{"compound": "a-InGaZnO₄ obtained at a quenching rate of 3 K ps⁻¹", "system": "O atom (bonded to 2 Ga and 1 Zn at 1.80 to 1.99 Å), defect-free, quenched sample 4", "method": "r²SCAN", "remark": "such values missed their lab check; a learned potential made the glass", "¹⁷O quadrupolar coupling constant C_Q [MHz]": 5.19, "asymmetry parameter of the nuclear quadrupole interaction": 0.36}